Computed values

1. lanthanum replacing hafnium paired with a vacancy of oxygen at the 180-degree domain wall on (010) in polar orthorhombic (Pca21) Hf0.5Zr0.5O2, one defect pair of net charge +1 per 53 Å² of wall, located at (0, 0, 0) and (-0.25, -0.25, -0.25) of the non-polar parent cell, 3-coordinate oxygen site, cation species alternating plane by plane along c, tetragonal pattern conserved, polar layers in registry: PBEsol on r2SCAN+rVV10 geometries (remark: not checked against measurements; the defect's form is only metastable; uncorrected for its images' field, which can attract the wall; the defect changes its form as the wall passes) size of its energy difference between the two domains 0.269 eV
2. aluminum replacing hafnium paired with a vacancy of oxygen at the 180-degree domain wall on (110) in polar orthorhombic (Pca21) Hf0.5Zr0.5O2, flipped tetragonal pattern, in-register polar layers, cation layers alternate along c, pair at (0, 0, 0) and (0.25, -0.25, -0.25) of nonpolar parent cell, total charge +1, O site CN 3, DW area 74 Å²/pair: HSE06 on r2SCAN+rVV10 geometries (remark: not checked against measurements; uncorrected for its images' field, which can attract the wall; the defect changes its form as the wall passes) size of its energy difference between the two domains 0.624 eV
3. a proton bound to O at the 180° domain wall on (010) in polar orthorhombic (Pca21) ZrO2, with the tetragonal pattern kept and the polar layers in register, charge +1, defect at (0.25, 0.75, 0.25) of the non-polar parent's cell, 3-fold O site, one defect per 54 Å² of wall: r2SCAN+rVV10 (remark: not checked against measurements; the proton changes its anion as the wall passes; uncorrected for its images' field, which can attract the wall) size of its energy difference between the two domains 0.008 eV
4. Mg dopant on the Hf site at the 180° (010) domain wall in orthorhombic Pca2_1 Hf0.5Zr0.5O2, domains sharing one tetragonal pattern with their polar layers in register, cation types alternating plane by plane along c, charge -2, defect site (0, 0, 0) of the paraelectric parent cell, wall coverage of one defect per 53 Å²: LDA on r2SCAN+rVV10 geometries (remark: not checked against measurements; uncorrected for its images' field, which can attract the wall) size of its energy difference between the two domains 0.002 eV
5. yttrium replacing hafnium paired with a vacancy of oxygen at the 180-degree domain wall on (100) in polar orthorhombic (Pca21) Hf0.5Zr0.5O2, flipped tetragonal pattern, in-register polar layers, cation layers alternate along c, pair at (0, 0, 0) and (0.25, -0.25, -0.25) of nonpolar parent cell, total charge +1, O site CN 3, DW area 51 Å²/pair: r2SCAN+rVV10 (remark: not checked against measurements; the defect changes its form as the wall passes; uncorrected for its images' field, which can attract the wall) size of its energy difference between the two domains 0.155 eV
6. lanthanum replacing zirconium paired with a vacancy of oxygen at the 180-degree domain wall on (100) in polar orthorhombic (Pca21) ZrO2, with the tetragonal pattern reversed and the polar layers in register, charge +1, defect at (0, 0, 0) and (0.25, -0.25, -0.25) of the non-polar parent's cell, 3-fold O site, one defect per 51 Å² of wall: r2SCAN on r2SCAN+rVV10 geometries (remark: not checked against measurements; uncorrected for its images' field, which can attract the wall) size of its energy difference between the two domains 0.126 eV
7. aluminum replacing hafnium paired with a vacancy of oxygen at the 180-degree domain wall on (010) in polar orthorhombic (Pca21) HfO2, for a complex in the +1 charge state at (0, 0, 0) and (-0.25, -0.25, -0.25) of the nonpolar parent cell, one per 53 Å² of wall, 3-fold oxygen site, tetragonal distortion unreversed, polar layers in registry: r2SCAN+rVV10 (remark: not checked against measurements; the defect partly reverses its neighbours; uncorrected for its images' field, which can attract the wall) size of its energy difference between the two domains 0.697 eV
8. V_O at the 180° (100) DW in polar o-phase Hf0.5Zr0.5O2 (Pca2_1), with the tetragonal pattern reversed and the polar layers in register, cations ordered in planes that alternate along c, charge +2, defect at (0.25, 0.75, 0.25) of the non-polar parent's cell, 3-fold O site, one defect per 51 Å² of wall: r2SCAN+rVV10 (remark: not checked against measurements; uncorrected for its images' field, which can attract the wall) size of its energy difference between the two domains 0.010 eV
9. La in place of Hf paired with a vacancy of O at the head-to-tail 90° domain wall on (011) in polar orthorhombic (Pca21) HfO2, a twin that exchanges b and c, by the operation (a,c,b), charge +1, defect at (0, 0, 0) and (0.25, -0.25, -0.25) of the non-polar parent's cell, 3-fold O site, one defect per 74 Å² of wall: HSE06 on r2SCAN+rVV10 geometries (remark: not checked against measurements; the periodic cell distorts the wall's potential step; uncorrected for its images' field, which can attract the wall) size of its energy difference between the two domains 0.001 eV
10. Zr dopant on the Hf site at the 180° (100) domain wall in orthorhombic Pca2_1 HfO2, DW type: tetragonal pattern conserved with no polar-layer offset, charge: 0, defect position in nonpolar parent cell: (0.5, 0, 0.5), DW area per defect: 51 Å²: r2SCAN+rVV10 (remark: not checked against measurements) size of its energy difference between the two domains 0.000 eV
11. Sr dopant on the Zr site at the 180° (010) domain wall in orthorhombic Pca2_1 ZrO2, DW type: tetragonal pattern conserved with no polar-layer offset, charge: -2, defect position in nonpolar parent cell: (0, 0, 0), DW area per defect: 54 Å²: r2SCAN on r2SCAN+rVV10 geometries (remark: not checked against measurements; the periodic cell distorts the wall's potential step; uncorrected for its images' field, which can attract the wall) size of its energy difference between the two domains 0.001 eV
12. proton bound to oxygen at the 180-degree domain wall on (100) in polar orthorhombic (Pca21) HfO2, same tetragonal distortion in both domains, no polar-layer offset, q = +1, defect at nonpolar parent coordinates (0.25, 0.75, 0.25), 3-coordinate O site, 51 Å² of DW per defect: LDA on r2SCAN+rVV10 geometries (remark: not checked against measurements; uncorrected for its images' field, which can attract the wall) size of its energy difference between the two domains 0.004 eV
13. Y replacing a host Hf atom at the head-to-tail 90° domain wall lying in the (011) plane of orthorhombic HfO2 (Pca2_1, No. 29), b↔c twin, operation (a,c,b), charge state -1, defect at (0.5, 0.5, 0) in the nonpolar parent cell, one defect per 74 Å² of domain wall: LDA on r2SCAN+rVV10 geometries (remark: not checked against measurements; the periodic cell distorts the wall's potential step; uncorrected for its images' field, which can attract the wall) size of its energy difference between the two domains 0.022 eV
14. V_O at the 180° (010) DW in polar o-phase HfO2 (Pca2_1), with the tetragonal pattern kept and the polar layers in register, at -1% biaxial strain across the polar axis, charge +2, defect at (0.25, 0.25, 0.25) of the non-polar parent's cell, 4-fold O site, one defect per 53 Å² of wall: r2SCAN+rVV10 (remark: not checked against measurements; uncorrected for its images' field, which can attract the wall) size of its energy difference between the two domains 0.000 eV
15. yttrium replacing zirconium paired with a vacancy of oxygen at the 180-degree domain wall on (010) in polar orthorhombic (Pca21) ZrO2, Pbca-type wall reversing the tetragonal pattern but keeping polar-layer registry, q = +1 complex involving a 3-coordinate O site, at (0, 0, 0) and (0.25, -0.25, -0.25) in the paraelectric parent cell, one per 54 Å² of wall: LDA on r2SCAN+rVV10 geometries (remark: not checked against measurements; the defect partly reverses its neighbours; the defect changes its form as the wall passes; uncorrected for its images' field, which can attract the wall) size of its energy difference between the two domains 0.190 eV
16. Si dopant on the Hf site at the 180° (010) domain wall in orthorhombic Pca2_1 HfO2, with the tetragonal pattern kept and the polar layers in register, at -1% biaxial strain across the polar axis, charge 0, defect at (0, 0, 0) of the non-polar parent's cell, one defect per 53 Å² of wall: r2SCAN on r2SCAN+rVV10 geometries (remark: not checked against measurements) size of its energy difference between the two domains 0.000 eV
17. N replacing a host O atom at the head-to-tail 90° domain wall lying in the (011) plane of orthorhombic HfO2 (Pca2_1, No. 29), a twin that exchanges b and c, by the operation (a,c,b), charge -1, defect at (0.25, 0.75, 0.75) of the non-polar parent's cell, 3-fold O site, one defect per 74 Å² of wall: r2SCAN on r2SCAN+rVV10 geometries (remark: not checked against measurements; the periodic cell distorts the wall's potential step; uncorrected for its images' field, which can attract the wall) size of its energy difference between the two domains 0.000 eV
18. La on the Al site at the 180° domain boundary on the (21-30) plane in wurtzite AlN, IDB* wall with one kink per 2.5 unit cells, moving by kink propagation, q = 0, wall area per defect 82 Å²: HSE06 on r2SCAN+rVV10 geometries (remark: not checked against measurements) size of its energy difference between the two domains 0.000 eV
19. aluminum replacing zirconium paired with a vacancy of oxygen at the 180-degree domain wall on (100) in polar orthorhombic (Pca21) ZrO2, for a complex in the +1 charge state at (0, 0, 0) and (0.25, -0.25, 0.25) of the nonpolar parent cell, one per 51 Å² of wall, 3-fold oxygen site, tetragonal distortion unreversed, polar layers in registry: LDA on r2SCAN+rVV10 geometries (remark: not checked against measurements; the defect partly reverses its neighbours; uncorrected for its images' field, which can attract the wall) size of its energy difference between the two domains 0.315 eV
20. N in place of O at the 180° domain wall on (100) in polar orthorhombic (Pca21) ZrO2, with the tetragonal pattern kept and the polar layers in register, charge -1, defect at (0.25, 0.75, 0.25) of the non-polar parent's cell, 3-fold O site, one defect per 51 Å² of wall: r2SCAN+rVV10 (remark: not checked against measurements; uncorrected for its images' field, which can attract the wall) size of its energy difference between the two domains 0.004 eV
21. Gd dopant on the Hf site at the 180° (100) domain wall in orthorhombic Pca2_1 HfO2, DW type: tetragonal pattern conserved with no polar-layer offset, charge: -1, defect position in nonpolar parent cell: (0.5, 0, 0.5), DW area per defect: 51 Å²: r2SCAN+rVV10 (remark: not checked against measurements; uncorrected for its images' field, which can attract the wall) size of its energy difference between the two domains 0.001 eV
22. Gd dopant on the Zr site at the 180° (010) domain wall in orthorhombic Pca2_1 ZrO2, DW type: tetragonal pattern conserved with no polar-layer offset, charge: -1, defect position in nonpolar parent cell: (0, 0, 0), DW area per defect: 54 Å²: r2SCAN+rVV10 (remark: not checked against measurements; uncorrected for its images' field, which can attract the wall) size of its energy difference between the two domains 0.000 eV
23. P in place of N at the 180° domain wall on (21-30) in wurtzite AlN, an IDB* with a kink every 2½ cells, whose step moves those kinks, charge 0, one defect per 82 Å² of wall: r2SCAN+rVV10 (remark: not checked against measurements) size of its energy difference between the two domains 0.000 eV
24. strontium replacing hafnium paired with a vacancy of oxygen at the 180-degree domain wall on (100) in polar orthorhombic (Pca21) HfO2, with the tetragonal pattern reversed and the polar layers in register, charge 0, defect at (0, 0, 0) and (0.25, -0.25, 0.25) of the non-polar parent's cell, 3-fold O site, one defect per 51 Å² of wall: PBEsol on r2SCAN+rVV10 geometries (remark: not checked against measurements) size of its energy difference between the two domains 0.010 eV